First-principles data

compound & case & functional & remark & result \\
\hline
amorphous SiO2 surface bearing 4.1 OH groups per nm² & reaction [C4H12NSi]* + Ru(C6H6)(chd) → [C4H12NSi]Ru(C6H6)* + chd (Ru(C6H6)(chd) = (benzene)(1,3-cyclohexadiene)ruthenium) at a full inhibitor layer of bis(dimethylamino)dimethylsilane (bound by SiMe2(NMe2)2 + H* → SiC4H12N* + C2H7N; 2.1 per nm²), less one molecule per cell,, 1.45 nm² cell & r2SCAN+rVV10 & a spectator ligand has slipped on or left its metal; an unconfirmed saddle; one patch of a glass that a learned potential made; the reference layer relaxed to a lower form; the slab has a lower form & r‡(Ru–N) for the reacting atoms 2.22 Å; shortest of 4 reacting Ru–C distances in the TS geometry 2.09 Å; reacting ruthenium–carbon distance at the transition state, longest of 4 3.08 Å \\
clean Ru(0001) & reaction [C6H17N2Si]* + Ru(tmm)(CO)3 → [C6H17N2Si]Ru(tmm)(CO)2* + CO (Ru(tmm)(CO)3 = tricarbonyl(trimethylenemethane)ruthenium) at a full inhibitor layer of bis(dimethylamino)dimethylsilane (bound by SiMe2(NMe2)2 → SiC6H17N2* + ½ H2; 1.9 per nm²), 1.57 nm² cell & r2SCAN+rVV10 & an unconfirmed saddle & r‡(Ru–N) for the reacting atoms 2.90 Å; r‡(Ru–C) for the reacting atoms 2.66 Å \\
amorphous HfO2 surface bearing 6.7 OH groups per nm² & reaction [C4H12NSi]* + Ru(tmm)(CO)3 → [C4H12NSi]Ru(tmm)(CO)2* + CO (Ru(tmm)(CO)3 = tricarbonyl(trimethylenemethane)ruthenium) at a full inhibitor layer of bis(dimethylamino)dimethylsilane (bound by SiMe2(NMe2)2 + H* → SiC4H12N* + C2H7N; 1.7 per nm²), 1.19 nm² cell & r2SCAN+rVV10 & an unconfirmed saddle; one patch of a glass that a learned potential made & r‡(Ru–N) for the reacting atoms 3.09 Å; r‡(Ru–C) for the reacting atoms 2.91 Å \\